First-principles data

[r2SCAN] tetragonal CaAuCuGe₂ in I4̄m2, neutral V_{Cu}, 25-atom cell: avg. 1NN radial relaxation around the defect (+ outward, − inward) = 0.052 Å, largest displacement of a host atom = 0.065 Å
[r2SCAN] hexagonal Ba₄SrGaAl₅ in P6̄m2, neutral V_{Ga}, 44-atom cell: avg. 1NN radial relaxation around the defect (+ outward, − inward) = 0.102 Å, largest displacement of a host atom = 0.225 Å
[r2SCAN] tetragonal MgRh₂NiC in P4/mmm, neutral V_{Mg}, 30-atom cell: avg. 1NN radial relaxation around the defect (+ outward, − inward) = -0.002 Å, largest displacement of a host atom = 0.027 Å
[r2SCAN] rhombohedral MgCd₃Zn₂O₆ in R3, neutral V_{O} (site 1 of 4), 24-atom cell: avg. 1NN radial relaxation around the defect (+ outward, − inward) = -0.217 Å, largest displacement of a host atom = 0.291 Å
[r2SCAN] triclinic Pb₆SSe₄Te in P1, neutral S_{Pb} (next to 6 Se), 36-atom cell: avg. 1NN radial relaxation around the defect (+ outward, − inward) = 0.057 Å, largest displacement of a host atom = 0.282 Å
[r2SCAN] rhombohedral Hf₄MoC₅ in R3̄m, neutral V_{Hf} (site 2 of 2), 30-atom cell: avg. 1NN radial relaxation around the defect (+ outward, − inward) = 0.118 Å, largest displacement of a host atom = 0.122 Å
[r2SCAN] trigonal ordered Al₀.₅Ga₀.₅N in P3m1, neutral V_{Al} (site 1 of 2), 32-atom cell: avg. 1NN radial relaxation around the defect (+ outward, − inward) = 0.218 Å, largest displacement of a host atom = 0.227 Å
[r2SCAN] cubic YAgPd₆O₈ in Pm3̄, neutral V_{O}, 32-atom cell: avg. 1NN radial relaxation around the defect (+ outward, − inward) = -0.165 Å, largest displacement of a host atom = 0.271 Å
[r2SCAN] orthorhombic Ba₃Ge₂Si₂ in Immm, neutral V_{Si}, 35-atom cell: avg. 1NN radial relaxation around the defect (+ outward, − inward) = 0.125 Å, largest displacement of a host atom = 0.246 Å
[PBEsol] LaAg5Zn7 in C2, neutral Zn vacancy (next to 5 Ag, 2 La and 5 Zn), 26-atom cell: avg. 1NN radial relaxation around the defect (+ outward, − inward) = -0.036 Å, largest displacement of a host atom = 0.876 Å
[r2SCAN] monoclinic K₄AuCuAs₂ in C2/m, neutral V_{Cu}, 32-atom cell: avg. 1NN radial relaxation around the defect (+ outward, − inward) = 0.168 Å, largest displacement of a host atom = 0.194 Å
[r2SCAN] Sb3Te2 in R-3m, neutral Sb vacancy (6-fold site), 65-atom cell: avg. 1NN radial relaxation around the defect (+ outward, − inward) = -0.070 Å, largest displacement of a host atom = 0.123 Å
[r2SCAN] cubic MgScPdNi in F4̄3m, neutral Sc_{Mg}, 32-atom cell: avg. 1NN radial relaxation around the defect (+ outward, − inward) = -0.024 Å, largest displacement of a host atom = 0.041 Å
[r2SCAN] monoclinic CdIn₂S₂Se₂ in C2, neutral V_{Cd}, 35-atom cell: avg. 1NN radial relaxation around the defect (+ outward, − inward) = -0.303 Å, largest displacement of a host atom = 0.586 Å
[r2SCAN] triclinic MgZn₇S₇Te in P1, neutral V_{Zn} (site 6 of 7), 32-atom cell: avg. 1NN radial relaxation around the defect (+ outward, − inward) = 0.087 Å, largest displacement of a host atom = 0.256 Å
[r2SCAN] monoclinic In₂Ga₃AsSb₄ in Cm, neutral Ga_{In} (next to 3 As and 1 Sb), 30-atom cell: avg. 1NN radial relaxation around the defect (+ outward, − inward) = -0.131 Å, largest displacement of a host atom = 0.140 Å